DFT results

With HSE, we obtain for the nitrogen-on-oxygen substitutional defect in InGaZnO4 (amorphous, low density, 5.24 g/cm³) (remark: a learned potential made the glass; not checked against measurements, and a related check on crystals missed; a single hole may be bound too weakly) a standard deviation over sites of the effective correlation energy U of 0.55 eV.